Computed values

compound, space group, theory, result
Ge2InGaTe5, P3m1, rev-vdW-DF2, density 6.324 g/cm³; mean distance to the nearest neighbour 2.889 Å; lattice constant a 4.201 Å; lattice constant c 16.63 Å; mean distance from the In site to its 6 nearest neighbours 3.018 Å
Mg2ZrSiO6, R3, PBE, density 4.282 g/cm³; mean distance to the nearest neighbour 1.895 Å; lattice constant a 5.113 Å; lattice constant c 13.56 Å; mean distance from the Zr site to its 6 nearest neighbours 2.125 Å